Computed values

1. AgFeY3 (space group P21/m), (010) slab, 7.6 Å thick: vdW-DF2 density of states within about 0.2 eV of the Fermi energy 1.077 states/eV per atom
2. BiScTe3Y3 (space group Amm2): DFT-LDA density of states within about 0.4 eV of the Fermi energy 0.523 states/eV per atom, alloy formation enthalpy from the Cmmm parent compounds Sc4BiTe3 and Y4BiTe3 5.400 meV per atom